DFT results

Within r2SCAN on HSE06 geometries, C on O's site in MgO (Fm-3m) (charge +2, spin 1, about C2v symmetry, nucleus: Mg with 6 O at 2.02 to 2.38 Å, 3.18 Å from the atom with the most spin, mean of 2 alike) (remark: this charge is never the stable one; the isotropic part lacks core polarization) is found to have a ²⁵Mg Fermi contact term a_iso of -0.83 MHz and a b(²⁵Mg) = (A∥ − a)/2 of -0.21 MHz.